Simulation summary

At the rev-vdW-DF2 level, bulk Janus 3R-MoSSe shows a CBM effective mass of 0.64 mₑ.

According to PBEsol, YNaCs2Cl6 (Fm-3m) (at 0.5 GPa) has a CBM effective mass of 1.25 mₑ.

At the PBE level, Al5GaPSb4As (Pm) (+0.75% biaxial strain in the (100) plane) shows a CBM effective mass of 0.10 mₑ.

At the PBEsol level, zinc-blende ScN (remark: doubtful) shows a CBM effective mass of 0.81 mₑ.